With r²SCAN, we obtain for the magnesium copper oxide Mg4CuO5 (I4/m, #87) a total density of states (TDOS) at EF of 0.435 states/eV per atom and a maximum spin magnetic moment on a single atom of 0.651 Bohr magnetons.
With r2SCAN+rVV10, we obtain for the tantalum ruthenium carbide TaRuC2 (P-6m2, #187) (external pressure of 3 GPa) a total density of states (TDOS) at EF of 0.610 states/eV per atom and a mean Fermi velocity ⟨vF⟩ of 2.569 10⁵ m/s.
Calculations on Co3Al4 intermetallic (C2/m, #12) with GGA-PBE yield a total density of states (TDOS) at EF of 0.875 states/eV per atom.
With DFT-LDA, we obtain for the titanium niobium germanide TiNbGe2 (Amm2, #38) (ε_biax = +1.5% in the (100) plane) a total density of states (TDOS) at EF of 0.578 states/eV per atom and a mean Fermi velocity ⟨vF⟩ of 4.735 10⁵ m/s.
With GGA-PBEsol, we obtain for In4Sb3I3 (P2/m, #10) a total density of states (TDOS) at EF of 0.334 states/eV per atom.
With WC, we obtain for WTiCN (P-3m1, #164) a total density of states (TDOS) at EF of 0.705 states/eV per atom.
Calculations on NbTi3Si2Ge2 (Pm, #6) (+3% (001) biaxial strain, out-of-plane dimension fixed) with GGA-PBE yield a total density of states (TDOS) at EF of 0.674 states/eV per atom, an energy relative to the unstrained structure of 21.88 meV per atom and an average in-plane stress (σxx + σyy)/2 (tensile > 0) of 6.914 GPa.
With SCAN, we obtain for IrSe2 (P-3m1) (+2.4% biaxial strain in the (0001) plane) a total density of states (TDOS) at EF of 0.613 states/eV per atom and a mean Fermi velocity ⟨vF⟩ of 4.196 10⁵ m/s.
Calculations on NiCu intermetallic (P-6m2, #187) with GGA-PBE yield a total density of states (TDOS) at EF of 0.723 states/eV per atom.
With GGA-PBE, we obtain for ZrNb2 intermetallic (Fmmm, #69) a total density of states (TDOS) at EF of 1.597 states/eV per atom and a mean Fermi velocity ⟨vF⟩ of 3.991 10⁵ m/s.
With GGA-PBEsol, we obtain for PdNi3Ge4 (Pm) a total density of states (TDOS) at EF of 0.275 states/eV per atom.
Calculations on a sheet of manganese iron bromide MnFeBr4 (+1% in-plane uniaxial strain perpendicular to the shortest lattice vector) with DFT-LDA yield a total density of states (TDOS) at EF of 1.081 states/eV per atom, a spin polarization P close to the Fermi level of -99.98 % and a maximum spin magnetic moment on a single atom of 4.323 Bohr magnetons.
Calculations on Pd2Ag3Cu2Ga intermetallic (Pmmm, #47) with GGA-PBE yield a total density of states (TDOS) at EF of 0.226 states/eV per atom.
With GGA-PBEsol, we obtain for Mg7La intermetallic (P4/mmm, #123) (ε_biax = -1% in the (001) plane) a total density of states (TDOS) at EF of 0.533 states/eV per atom, an energy relative to the unstrained structure of 0.753 meV per atom and an average in-plane stress (σxx + σyy)/2 (tensile > 0) of -0.548 GPa.
Calculations on TaGeSi (I4mm) with GGA-PBE yield a total density of states (TDOS) at EF of 0.283 states/eV per atom and a mean Fermi velocity ⟨vF⟩ of 7.800 10⁵ m/s.
With LDA (VWN), we obtain for the molybdenum nitride MoN (P6_3/mmc, #194) a total density of states (TDOS) at EF of 0.366 states/eV per atom.
With GGA-PBE, we obtain for ZrHfCu2 (Pmma) (at 16 GPa) (remark: doubtful: the k-mesh, or the interpolation on it, may be too coarse) a total density of states (TDOS) at EF of 0.863 states/eV per atom.
With DFT-LDA, we obtain for CuAsH4 (Cmmm, #65) (at the lattice parameters of CuSbH4) a total density of states (TDOS) at EF of 0.135 states/eV per atom.
Calculations on body-centered cubic Al with SCAN yield a total density of states (TDOS) at EF of 0.409 states/eV per atom, a mean Fermi velocity ⟨vF⟩ of 16.70 10⁵ m/s and a total energy with respect to the face-centered cubic phase of 78.53 meV per atom.
Calculations on Cu7Zn intermetallic (P2/m, #10) (ε_biax = +1.6% in the (001) plane) with PBE+D3(BJ) yield a total density of states (TDOS) at EF of 0.290 states/eV per atom.
Calculations on MoW3 intermetallic (Fm-3m, #225) (at the lattice parameters of TaW3) with PW91 (remark: doubtful: the k-mesh, or the interpolation on it, may be too coarse) yield a total density of states (TDOS) at EF of 0.557 states/eV per atom and a mean Fermi velocity ⟨vF⟩ of 4.615 10⁵ m/s.
Calculations on the titanium molybdenum selenide TiMoSe4 (P2/m, #10) with GGA-PBE (remark: doubtful) yield a total density of states (TDOS) at EF of 0.593 states/eV per atom.
Calculations on TaMo intermetallic (Cmmm, #65) with r²SCAN yield a total density of states (TDOS) at EF of 0.701 states/eV per atom, a mean Fermi velocity ⟨vF⟩ of 6.707 10⁵ m/s, a shear modulus (VRH average) of 74.95 GPa, a polycrystalline Young's modulus (Hill) of 203.2 GPa, a Poisson's ratio (Hill) of 0.356 and an aggregate compressional wave velocity VP of 4.928 km/s.
Calculations on Pd2HgAg intermetallic (C2/m, #12) (ε_biax = +1% in the (010) plane) with GGA-PBEsol yield a total density of states (TDOS) at EF of 0.444 states/eV per atom, an energy relative to the unstrained structure of 2.525 meV per atom and an average in-plane stress (σxx + σyy)/2 (tensile > 0) of 2.259 GPa.
Calculations on CoIr3Si4 (Pm) with GGA-PBEsol yield a total density of states (TDOS) at EF of 0.436 states/eV per atom.
Calculations on Zn6PAs3 (R-3m, #166) with r²SCAN yield a total density of states (TDOS) at EF of 0.136 states/eV per atom.
With PBE+U, we obtain for the tungsten titanium oxide WTiO4 (Cmmm, #65) (+2.25% uniaxial deformation along [001]) a total density of states (TDOS) at EF of 0.590 states/eV per atom.
With GGA-PBEsol, we obtain for a sheet of chromium iron bromide CrFeBr4 (remark: not the ground state) a total density of states (TDOS) at EF of 1.339 states/eV per atom, a spin polarization P close to the Fermi level of -29.67 % and a maximum spin magnetic moment on a single atom of 3.294 Bohr magnetons.
Calculations on Pt (Fm-3m, #225) with MS2 yield a total density of states (TDOS) at EF of 1.915 states/eV per atom and a mean Fermi velocity ⟨vF⟩ of 4.184 10⁵ m/s.
Calculations on GaAlNP (Pmm2, #25) (-0.5% uniaxial deformation along [100]) with TPSS yield a total density of states (TDOS) at EF of 0.037 states/eV per atom.
With GGA-PBE, we obtain for InGaNAs (R3m, #160) a total density of states (TDOS) at EF of 0.122 states/eV per atom.
Calculations on HfNbNi2 intermetallic (P4/mmm, #123) (external pressure of 9 GPa) with GGA-PBEsol yield a total density of states (TDOS) at EF of 1.008 states/eV per atom.